Within HSE06 on r²SCAN+rVV10 geometries, Y-doped ferroelectric orthorhombic HfO2 (Pca2_1, 12.5% of cation sites) with charge-compensating vacancies on 3.12% of the O sites and the dopants successively filling adjacent cation planes perpendicular to the a axis (stress-free, Hf28Y4O62 cell, uniform polarization reversal through the tetragonal structure) (remark: not checked against measurements; the tetragonal structure is distorted; the reversed state isn't stable) is found to have a kinetic barrier to reach the tetragonal polymorph of 40.0 meV per formula unit.
Within RPBE//r²SCAN+rVV10, the reaction SiHCl3(g) → SiCl3* + H* (dissociative adsorption) at two neighbouring atoms of a step's edge (bare Si and bare Si) on H-covered 4H-SiC(000-1) with bilayer steps, apart from the reacting sites (2.62 nm² cell) (remark: not checked against measurements; a structure isn't fully relaxed; its electronic state is in doubt) is found to have a reactant adsorption energy (negative if bound) of 0.15 eV and a ΔE_rxn from the separated reactants to the product of -2.06 eV.
An In atom (bonded to 5 O at 2.08 to 2.22 Å) in low-density amorphous InGaZnO4 (5.24 g/cm³) (defect-free, quenched sample 8) was studied in DFT (r2SCAN) (remark: such values missed their lab check, which had only other elements; a learned potential made the glass), where its C_Q(¹¹⁵In) equals 156 MHz and its quadrupole asymmetry parameter η equals 0.20.
the reaction Ru(dmbd)(CO)3* + O* → Ru(CO)3* + CH3C(CH2)C(CH2)(CH3)O* on Ru(10-11) (dmbd: 2,3-dimethylbutadiene) was studied in rev-vdW-DF2 (remark: this method missed its lab check; a much lower path may exist), where its reaction barrier referenced to the separately adsorbed reactants equals 2.24 eV.
gaseous HfF4(PMe3) (name: tetrafluoro(trimethylphosphine)hafnium) was studied in ωB97M-V//ωB97X-D3(BJ) (remark: not checked against measurements), where its vertical ionisation energy (VIE) equals 9.96 eV and its adiabatic IP equals 8.52 eV.
Ta(NtBu)(NEt2)3 adsorbed on bare MgO(100) (coverage 0.57 per nm², intact) was studied in r²SCAN+rVV10, where its shortest nonbonded H···Mg distance between adsorbate H and surface Mg equals 2.46 Å and its largest adsorption-induced change in Ta-N bond length equals -0.012 Å.
SiCl3N(CH3)2 adsorbed on RhSi(011) (MnP type, b < a < c setting) with Si termination was studied in detailed balance with unit sticking on rev-vdW-DF2 (remark: this method missed its lab check on binding energies), where its log10 of the rate constant for desorption in s⁻¹ at 200 °C equals 8.6, its log10 of the rate constant for desorption in s⁻¹ at 300 °C equals 10.3 and its log10 of the rate constant for desorption in s⁻¹ at 400 °C equals 11.4.
Within ωB97M-V//PBE0-D3(BJ), the gas-phase reaction GeH3(hmds) → GeH2 + SiMe3(NHSiMe3) (hmds: bis(trimethylsilyl)amido) (remark: not checked against measurements) is found to have a reaction enthalpy at 298 K of 147.7 kJ mol⁻¹, a G(products) − G(reactants) at 298 K and 1 bar of 96 kJ mol⁻¹, a G(products) − G(reactants) at 500 K and 1 bar of 61 kJ mol⁻¹ and a G(products) − G(reactants) at 700 K and 1 bar of 26 kJ mol⁻¹.
Within DFT-LDA, brookite TiO2 with 1 Al for Ti and 1 P for Ti in 16 formula units (lowest arrangement found, stress-free) (remark: the same calculation in r2SCAN+rVV10 missed its lab check; the rutile cell can't hold a distortion that may lower it; these methods wrongly put other TiO2 phases below rutile; the brookite cell's phonons weren't tested) is found to have a total energy with respect to the rutile phase of -42.0 meV per formula unit.
a vacancy of O at the 180° domain wall on (100) in tetragonal BaTiO3 (with a and b clamped to SrTiO3, charge +2, defect at (0.5, 0.5, 0) of the non-polar parent's cell, one defect per 65 Å² of wall, wall moving held flat) was studied in r²SCAN on r²SCAN+rVV10 geometries (remark: not checked against measurements; the defect partly reverses its neighbours; uncorrected for its images' field, which can attract the wall), where its activation energy for the domain wall to step through the defect (easier direction) equals 0.165 eV, its energy barrier for the domain wall to step through the defect in the harder direction equals 0.166 eV, its Ea for domain-wall motion past the defect (overall, easy direction) equals 0.345 eV and its overall energy barrier for the domain wall to pass the defect, harder direction equals 0.346 eV.
Within r²SCAN+rVV10, one Mn atom on free-standing monolayer 1T-HfSe2 with two Se vacancies, one in each face and as close as they can be (remark: not checked against measurements; the top is a crossing of two electronic states; the empty opening is metastable; assumes that the spin changes freely) is found to have a cross-layer diffusion barrier starting at the landing site of 1.43 eV.
Within DFT (r2SCAN), Pd at the Hf position in monoclinic hafnia (P21/c, #14) (net spin 1 μB at charge +1 and 0 μB at charge 0) (remark: one charge would lose its carrier to a band; such energies were too low in their lab check) is found to have a vertical emission energy for radiative capture of an electron by the defect in charge state +1 of 3.94 eV.
molecular O2 at an interstitial site in a-In-Ga-O (In:Ga atomic ratio 1:2) (charge -1, as a superoxide ion, with O bonded to Ga at 2.18 Å, Ga at 2.27 Å, and O bonded to Ga at 2.09 Å) was studied in DFT (r2SCAN) (remark: a learned potential made the glass), where its O–O bond distance equals 1.317 Å, its harmonic frequency of the defect's highest localized mode with the host clamped equals 1172 cm^-1 and its average Bader effective charge of the O in question equals -0.41 e.
gaseous Zr(MeCp)(OMe) (name: methoxo(methylcyclopentadienyl)zirconium) was studied in ωB97X-D3(BJ), where its stockholder (Hirshfeld) charge on Zr equals 0.37 e, its methylcyclopentadienyl ligand charge (Hirshfeld) equals -0.12 e, its q_Hirshfeld(OMe) equals -0.25 e, its Hirshfeld spin population ρ_spin(Zr) equals 1.73, its Hirshfeld spin on the C₅H₄Me ligand equals 0.24 and its Hirshfeld spin on the OMe ligand equals 0.03.
Within transition-state theory on r²SCAN+rVV10 (no better than guessing on published processes), the initial uptake of MoCl5 after the inhibitor ethanol (100 Pa; a layer with a one-molecule gap in each cell wherever it stays) on bare Mo(110) surface relative to amorphous SiO2 with 4.1 OH nm⁻² (precursor at 10 Pa) (remark: this method missed its lab check on sticking probabilities; first steps on ideal surfaces, not a film's selectivity; one patch of a glass that a learned potential made; the slab has a lower form; this approach missed its lab check on selectivity; uptake on Mo(110) is rough) is found to have a log10 uptake rate on Mo(110) minus log10 uptake rate on SiO2 at 250 °C of 1.0.
The reaction Si-N + H2 → Si-H + H-N of one molecule with one Si-N bond in Si40O40N18C10H14 model of amorphous SiOCN with 11 at.% hydrogen (mean over 3 typical bonds) was studied in rev-vdW-DF2 on r²SCAN+rVV10 geometries (remark: barely checked against measurements; the glass is a bond-switching model; probably about 0.2 eV too low, to judge by coupled cluster on molecules; at some sites the attacked bond doesn't fully break; at some sites a higher saddle may lie on the way), where its saddle-point energy (isolated molecule + pristine glass taken as zero) equals 2.57 eV and its activation energy relative to the molecule's lowest-energy state next to the bond equals 1.67 eV.
the reaction CF3I(g) + e⁻ → CF3⁺(g) + I⁻(g) + e⁻ was studied in r²SCAN-D4//ωB97X-D3(BJ) (remark: not checked against measurements), where its thermochemical threshold Eth(0 K) equals 8.30 eV.
Within binary-encounter-Bethe (BEB) theory on Hartree-Fock orbitals with an ωB97M-V threshold, gaseous GaMe3(NMe3) (name: trimethyl(trimethylamine)gallium) (remark: not checked against measurements) is found to have a kiz (Maxwellian, Te = 2 eV) of 6.5e-16 m³/s, a kiz (Maxwellian, Te = 3 eV) of 4.7e-15 m³/s, a kiz (Maxwellian, Te = 5 eV) of 2.9e-14 m³/s and a kiz (Maxwellian, Te = 10 eV) of 1.5e-13 m³/s.
Within DFT (PBEsol), the Ruddlesden-Popper phase Sr5Ti4O13 (stress-free, space group Ccc2, the ideal Ruddlesden-Popper cell's axes a ≤ b) (remark: not checked against measurements; functionals disagree on whether it's polar) is found to have a mean Ti polar displacement along the a axis of 0.014 Å, a polar displacement parallel to b averaged over titanium sites of 0.014 Å and an average Ti polar off-centering along c of 0.000 Å.
Ni_3 cluster on the clean Ti-terminated TiN(111) surface (lowest form found, unreacted with the surface) was studied in r²SCAN+rVV10 (remark: this method missed its lab check; the program warned about an electronic state; the slab's magnetism may be an artefact), where its Eb/n relative to isolated adatoms (positive = attractive) equals 0.24 eV, its energy to remove one atom from the cluster as an isolated adatom equals 0.48 eV, its formation energy per atom with respect to bulk metal equals 0.11 eV and its binding energy per atom relative to free atoms (positive = bound) equals 4.74 eV.
O-precovered Ir(111) (9.7 × 10¹⁴ O cm⁻²): O2* → 2 O* (1.03 nm² cell) was studied in harmonic transition-state theory on optB88-vdW//rev-vdW-DF2 (remark: the same calculation in rev-vdW-DF2 missed its lab check on clean surfaces' barriers; the barrier may be too high, as the path starts above the reactants' lowest state; the layer rearranges into a higher form than its reference, and a lower one may exist; the search may have missed a lower arrangement of the layer), where its log10 of the backward rate constant in site⁻¹ s⁻¹ at 300 °C and unit coverages equals 0.9.
an isolated Pd atom on suspended single-layer h-BN with a V_B defect whose 3 nearest-neighbour atoms are replaced by O (at the transition state for passing through) was studied in r²SCAN+rVV10, where its deformation energy of the sheet equals 5.27 eV.
NiRhAs (P4/nmm) (r2SCAN structure) was studied in r²SCAN with spin–orbit coupling + Boltzmann transport with a constant mean free path (remark: not checked against measurements), where its orbital magnetoresistance with the field perpendicular to the current (three-axis average, field × mean free path = 100 T nm) equals 1.1 %, its orbital magnetoresistance with the field perpendicular to the current (three-axis average, field × mean free path = 1000 T nm) equals 42 %, its orbital magnetoresistance with field parallel to current (average of three axes, B times mean free path = 100 T nm) equals 1.0 % and its orbital magnetoresistance with field parallel to current (average of three axes, B times mean free path = 1000 T nm) equals 28 %.
Within PBE0-D3(BJ)//ωB97X-D3(BJ), the gas-phase dissociation GaCl2(SMe) → GaCl2 + SMe (remark: not checked against measurements) is found to have a bond cleavage energy at 0 K of 3.19 eV.
the gas-phase dissociation NEtMe2 → NEtMe + CH3 (parent molecule: ethyldimethylamine) was studied in ωB97M-V//ωB97X-D3(BJ) (remark: not checked against measurements), where its bond cleavage energy at 0 K equals 3.24 eV.
Within scalar-relativistic r²SCAN, an isolated pair of neutral Ca and Ba atoms (lowest electronic state found, spin-unrestricted) is found to have a Nα − Nβ at R = 2 Å of 2, a Nα − Nβ at R = 2.2 Å of 2 and a Nα − Nβ at R = 2.4 Å of 2.
Within rev-vdW-DF2, iPrOH adsorbed on bare C54-TiSi2(001) (coverage 0.64 per nm², intact) (remark: not checked against measurements; the thin slab distorts; the surface is metastable, as it has a lower form) is found to have an Ead (negative values indicate attraction to the surface) of -1.23 eV.
Within hybrid DFT (HSE06), an interstitial O atom in wurtzite gallium(III) nitride (charge -1, spin 1/2, about Cs symmetry, nucleus: Ga with 4 N at 1.95 to 1.99 Å, 4.31 Å from the atom with the most spin, mean of 2 alike) (remark: this charge is never the stable one) is found to have a ⁶⁹Ga quadrupolar coupling constant CQ of 13.0 MHz, a η of 0.76, an integrated spin magnetization in the atom's Voronoi volume of 0.001 electrons and a d contribution to the site's PAW-sphere spin magnetisation of 0.001 electrons.
An In atom (bonded to 5 O; to 6 O without the defect; 2.17 Å from the defect) at an O vacancy (charge 0; the missing O was bonded to 4 In; nearest metals In at 1.9 Å, In at 2.1 Å, In at 2.2 Å, In at 2.6 Å and In at 3.6 Å) in non-crystalline In-Ga oxide of metal composition In:Ga = 2:1 was studied in DFT (r2SCAN) (remark: not checked against measurements; a learned potential made the glass; it may ionize in a larger cell; with the core hole its sign may differ), where its initial-state chemical shift of the In 1s binding energy from its mean in the defect-free film equals 0.23 eV and its ΔEB(In 1s, initial state) with respect to the same site in the defect-free cell equals 0.44 eV.
Cl substituting for Co at the coincidence interface of Si-terminated CoSi2(111) with β-Si3N4(0001) (one solute atom per 0.49 nm², matched at 4:1 surface cells, rotated by 0°, Si3N4 strained by -1.2% and -1.2%) was studied in DFT (r2SCAN) (remark: not checked against measurements; an idealized interface, with no sites tried inside the Si3N4; may not be fully relaxed; the fracture surfaces are metastable; includes a transfer of charge that parted faces wouldn't have), where its surface segregation energy from a substitutional site in bulk CoSi2 to the Si3N4 fracture surface (negative if favorable) equals -3.46 eV.
The reaction benzotriazole → C6H4N3* + H* (by N-H scission, opening one of the surface's Si-O bonds) on methylated amorphous SiO2 with 2.8 Si-CH3/nm² and 1.4 OH/nm² (model of SiOCH) (1.45 nm² cell, gas at 10 Pa) was studied in transition-state theory on rev-vdW-DF2//r²SCAN+rVV10 (remark: this method missed its lab check on sticking probabilities; one patch of a glass that a learned potential made; the slab may have a lower form; with estimated vibrations), where its log10 of the forward rate constant from the adsorbed state (s⁻¹) at 250 °C equals -6.7.
Within transition-state theory with Eckart tunneling on ωB97M-V//ωB97X-D3(BJ), gas-phase H2 activation by RuCl4 through oxidative addition to yield RuH2Cl4 (remark: this method missed its lab check on rates; a ground state's spin is unsure; spin-contaminated; part of the path wasn't followed, so the barrier may be higher; a far lower saddle may exist; may be far slower at low pressure) is found to have a log10 per-collision reaction probability (HPL, 100 °C) of -19.5, a log10 per-collision reaction probability (HPL, 200 °C) of -15.9, a log10 per-collision reaction probability (HPL, 300 °C) of -13.6 and a log10 per-collision reaction probability (HPL, 400 °C) of -11.9.